| Formula | System | Functional | Remark | Formation energy of the initial state from the neutral site and gas-phase HF [eV] | ETS relative to neutral site + HF(g) [eV] | Final-state energy, EFS, with the bare neutral site and HF in the gas phase as the energy zero [eV] |
|---|---|---|---|---|---|---|
| normal In-O bond near the amorphous SiO2/amorphous InGaZnO4 interface (model 2) | 0.4 Å into the amorphous SiO2 from interface 1, total charge 0, reaction: In-O + HF → In-F + H-O | HSE06 hybrid DFT | one path at one site in one model; the bonds that change differ from those named; not checked against measurements | 0.03 | 1.42 | 1.36 |
| normal Si–Si bond close to the interface between a nitrided SiO2 film and a (001)-oriented Si substrate | 1.2 Å into the Si from interface 1, total charge 0, reaction: Si-Si + HF → Si-F + H-Si | r2SCAN meta-GGA | one path at one site in one model; not checked against measurements | -0.40 | 1.09 | -0.67 |